[r2SCAN meta-GGA] ordered Mg0.5Cd0.5S (P-4m2): cell length a = 4.085 Å, unit-cell parameter c = 11.50 Å
[vdW-DF2] CaAgBi (Cmc21), neutral Ca vacancy, 24-atom cell, from the pure elements (remark: doubtful: it includes the strain energy of another functional's geometry): formation energy = 1.7 eV
[PET-OMat-S (machine-learned potential)] WMo2Ru5 (Fmm2): arithmetic mean of the Voigt and Reuss shear moduli = 120.5 GPa, VRH Young's modulus = 315.3 GPa, ν (Hill average) = 0.308, polycrystalline longitudinal sound velocity = 5.884 km s⁻¹, S-wave velocity of the polycrystalline material = 3.099 km s⁻¹, Debye characteristic temperature from elastic data = 422.3 K
[r2SCAN meta-GGA] MnGaGe (I4/mmm), (001) surface, 17.2 Å film (remark: doubtful): work function = 5.0 eV
[HSE06 hybrid DFT] Ba2MgF6 (I4/mmm), (100) slab, slab thickness = 8.0 Å: calculated direct band gap = 7.695 eV
[DFT (PBEsol)] CsMgInAs2 (C2/m), (010) slab, slab thickness = 6.6 Å: work function = 3.8 eV
[HISS] Zr4TaC4 (I4/m), (100) surface, 3.6 Å film: density of states within about 0.2 eV of the Fermi energy = 0.496 states/eV per atom
[DFT (PBEsol)] SrPuO4 (R-3m), (11-20) slab, slab thickness = 3.9 Å: surface energy γ = 0.5 J/m²
[DFT-LDA] HgZn2Te3 (Cm): calculated largest energy gap near the Fermi level = 0.270 eV, calculated energy gap between occupied and unoccupied states = 0.270 eV
[HSE06 hybrid DFT] Ag2TlAsS4 (I222) (remark: doubtful): calculated band gap Eg = 2.2 eV
[optB88-vdW] Pt5InBi (P4/mmm), neutral Pt vacancy (10-fold site), 28-atom cell: density of states within about 0.4 eV of the Fermi energy = 0.419 states/eV per atom
[r2SCAN meta-GGA] Mn2CoBi3S6 (C2/m) (remark: doubtful): formation energy per atom = -0.6 eV per atom
[MACE-MPA-0 (machine-learned potential)] U2Fe2Sn (P4/mbm), (100) slab, slab thickness = 3.6 Å: surface energy γ = 1.5 J/m²
[HSE06 hybrid DFT] Ni4CuAl3 (P4/mmm), (110) surface, 4.1 Å film: calculated band gap Eg = 0.0 eV
[PET-OMat-S (machine-learned potential)] ZnTe, Zr_Zn defect, 1 of 16 replaced: energy of substitution = 1.2 eV
[DFT-LDA] RhSn2 (I4/mcm): density of states within about 0.4 eV of the Fermi energy = 0.413 states/eV per atom
[TM] cubic double perovskite Sr2AlNbO6: calculated largest energy gap near the Fermi level = 3.100 eV, calculated energy gap between occupied and unoccupied states = 3.100 eV
[HSE06 hybrid DFT] RuRhNiAl3 (P4mm), Ge_Al defect (next to 6 Al, 4 Ni and 4 Ru), 1 of 12 replaced: energy of substitution = 0.9 eV
[r2SCAN meta-GGA] Cd3ZnHg2O6 (C2/m): electron effective mass m* = 0.59 m₀
[r2SCAN meta-GGA] AuCu6Sn5 (P-6m2), Mn_Cu defect (site 1 of 3), 1 of 18 replaced: cell length a = 4.093 Å, unit-cell parameter c = 15.18 Å, mean distance between the dopant and its 8 nearest neighbours = 2.701 Å, change in cell volume per atom = 0.762 %
[r2SCAN meta-GGA] Y2Ag2Sn (P4/mbm), (100) slab, slab thickness = 3.8 Å: work function = 3.6 eV
[r2SCAN meta-GGA] Mg3In2Ga, (010) slab, ~14 Å slab cut parallel to {110} of the tetragonal parent structure, with Pb occupying the outermost Ga sites: work function = 3.8 eV
[r2SCAN meta-GGA] Ba8RhPt3 (R-3m): density of states within about 0.4 eV of the Fermi energy = 0.589 states/eV per atom
[DD-RSH-CAM] fergusonite LaNbO4, Pd_Nb defect, 1 of 4 replaced: calculated energy gap between occupied and unoccupied states = 2.480 eV, total magnetization of the cell = 1 μB, largest on-site spin moment = 0.279 μB
[DFT-LDA] WAl5 (P6322), La substituting for W, 25% La: density of states within about 0.4 eV of the Fermi energy = 0.316 states/eV per atom
[HSE06 hybrid DFT] MgRhIn2 (Cmcm), (001) surface, 12.6 Å film: density of states within about 0.2 eV of the Fermi energy = 0.423 states/eV per atom
[PBEsol+D3(BJ)] CsGaCl3 (P-1): mh* (harmonic average over directions) = 1.882 m₀
[BEEF-vdW] PtCuGa4 (P4/mmm): density of states within about 0.2 eV of the Fermi energy = 0.321 states/eV per atom
[DFT (PBEsol)] ZrTa2Ir9 (P4/mmm), v_Ta× defect, supercell size: 24 atoms: density of states within about 0.4 eV of the Fermi energy = 0.742 states/eV per atom
[MACE-MPA-0 (machine-learned potential)] ordered TaMo0.5W0.5Ir3Co3 (Imm2): atomic volume = 14 Å^3/atom
[rVV10] Ta2Mo2Se7Te (Pm): density of states within about 0.4 eV of the Fermi energy = 0.613 states/eV per atom
[HSE03] TiV2C2 (R-3m), (11-20) slab, slab thickness = 10.3 Å (remark: doubtful: it includes the strain energy of another functional's geometry): surface energy γ = 3.6 J/m²